DFT results

* Na2YScSe2S2 (P2/m): hybrid DFT (HSE06) longitudinal speed of sound in a polycrystal 4.910 km/s, transverse speed of sound in a polycrystal 2.910 km/s, elastic Debye temperature 337.7 K
* Sc3AlPb (Pm-3m): PET-OMAD-S (machine-learned potential) longitudinal speed of sound in a polycrystal 4.418 km/s, transverse speed of sound in a polycrystal 2.569 km/s, elastic Debye temperature 286.9 K
* ZnAgIn2Al6 (Amm2): DFT (r2SCAN) longitudinal speed of sound in a polycrystal 4.634 km/s, transverse speed of sound in a polycrystal 2.423 km/s, elastic Debye temperature 300.2 K
* orthorhombic Rh3MgB (Amm2): DFT-PBEsol longitudinal speed of sound in a polycrystal 5.703 km/s, transverse speed of sound in a polycrystal 2.747 km/s, elastic Debye temperature 390.7 K
* monoclinic InCdPd10 (C2/m): DFT-PBEsol (remark: doubtful: it relaxed to a cell whose proportions differ from the given one's by over 8%) longitudinal speed of sound in a polycrystal 4.670 km/s, transverse speed of sound in a polycrystal 2.185 km/s, elastic Debye temperature 295.8 K
* Ta4P4TeSe3 (C2): DFT-PBEsol (remark: doubtful: it relaxed to a cell whose proportions differ from the given one's by over 8%) longitudinal speed of sound in a polycrystal 4.987 km/s, transverse speed of sound in a polycrystal 2.839 km/s, elastic Debye temperature 361.7 K
* Ta2CrMn2Fe (C2/m): DFT-PBEsol longitudinal speed of sound in a polycrystal 5.478 km/s, transverse speed of sound in a polycrystal 2.731 km/s, elastic Debye temperature 389.7 K
* cubic PbInTi6 (Pm-3): PET-OMAD-S (machine-learned potential) longitudinal speed of sound in a polycrystal 4.542 km/s, transverse speed of sound in a polycrystal 2.068 km/s, elastic Debye temperature 266.9 K
* AlIn4P4Sb (P1): PET-MAD-S 1.6 (machine-learned potential) longitudinal speed of sound in a polycrystal 4.709 km/s, transverse speed of sound in a polycrystal 2.575 km/s, elastic Debye temperature 287.9 K
* monoclinic GaAl3In2As4Sb2 (Cm): DFT-PBEsol longitudinal speed of sound in a polycrystal 4.503 km/s, transverse speed of sound in a polycrystal 2.496 km/s, elastic Debye temperature 277.6 K
* cubic Cu7Zn (Fm-3m): PET-OMat-S (machine-learned potential) longitudinal speed of sound in a polycrystal 4.693 km/s, transverse speed of sound in a polycrystal 2.241 km/s, elastic Debye temperature 327.2 K
* TaMo2N3 (Amm2): DFT-PBEsol longitudinal speed of sound in a polycrystal 7.499 km/s, transverse speed of sound in a polycrystal 4.209 km/s, elastic Debye temperature 644.1 K
* monoclinic ZnAgIn2 (Pm): DFT-PBEsol longitudinal speed of sound in a polycrystal 3.280 km/s, transverse speed of sound in a polycrystal 1.539 km/s, elastic Debye temperature 189.2 K
* cubic Sn2Sc6N (Fm-3m): PET-OMAD-S (machine-learned potential) longitudinal speed of sound in a polycrystal 5.353 km/s, transverse speed of sound in a polycrystal 3.027 km/s, elastic Debye temperature 373.3 K
* monoclinic Ni2Mo (C2/c): DFT-PBEsol longitudinal speed of sound in a polycrystal 6.124 km/s, transverse speed of sound in a polycrystal 2.944 km/s, elastic Debye temperature 431.5 K
* NbMoNi4Si6 (Pm): DFT-PBEsol (remark: doubtful: it relaxed to a cell whose proportions differ from the given one's by over 8%) longitudinal speed of sound in a polycrystal 6.934 km/s, transverse speed of sound in a polycrystal 3.684 km/s, elastic Debye temperature 511.9 K
* monoclinic Ti2TaHfN2 (Pm): DFT-PBEsol longitudinal speed of sound in a polycrystal 6.125 km/s, transverse speed of sound in a polycrystal 3.434 km/s, elastic Debye temperature 483.6 K
* monoclinic Ga3LaO6 (Pc): DFT-PBEsol longitudinal speed of sound in a polycrystal 6.073 km/s, transverse speed of sound in a polycrystal 3.021 km/s, elastic Debye temperature 455.7 K
* Rb2CdZnF6 (Fm-3m): GAM longitudinal speed of sound in a polycrystal 4.608 km/s, transverse speed of sound in a polycrystal 2.451 km/s, elastic Debye temperature 320.7 K
* MgFeO2 (P4/mmm): DFT-PBEsol longitudinal speed of sound in a polycrystal 7.583 km/s, transverse speed of sound in a polycrystal 4.101 km/s, elastic Debye temperature 643.1 K
* cubic AlNiRuTi (F-43m): PET-OMAD-S (machine-learned potential) longitudinal speed of sound in a polycrystal 5.668 km/s, transverse speed of sound in a polycrystal 2.259 km/s, elastic Debye temperature 323.6 K
* orthorhombic Ga2InZnBa (Imm2): DFT-PBEsol longitudinal speed of sound in a polycrystal 3.744 km/s, transverse speed of sound in a polycrystal 2.163 km/s, elastic Debye temperature 251.3 K
* CsK2P (Fm-3m): PET-MAD-S 1.6 (machine-learned potential) longitudinal speed of sound in a polycrystal 3.121 km/s, transverse speed of sound in a polycrystal 1.591 km/s, elastic Debye temperature 164.9 K
* orthorhombic AuNiCa (Imma): DFT-PBEsol longitudinal speed of sound in a polycrystal 4.169 km/s, transverse speed of sound in a polycrystal 2.176 km/s, elastic Debye temperature 279.1 K